DFT results

Compound; Space group; Method; Remark; DOS within ~0.4 eV of E_F [states/eV per atom]; Electron spin polarization in an energy window around E_F [%]; Maximum spin magnetic moment on a single atom [μ_B]
V3RuTe6; R-3; BEEF-vdW; not the ground state; 0.879; 69.52; 1.979